- NiPd₆Al₂ (Fmmm): DFT (r2SCAN) formation energy -0.57 eV per atom
- Y4CPSe2 (P2/m): DFT (r2SCAN) (remark: metallic, and in good metals electrons carry most of the heat) bulk over shear modulus 1.44, longitudinal sound speed 5.83 km/s, transverse sound speed 3.50 km/s, mean sound speed 3.87 km/s, Debye temperature 412 K, minimum lattice thermal conductivity 0.91 W/(m K)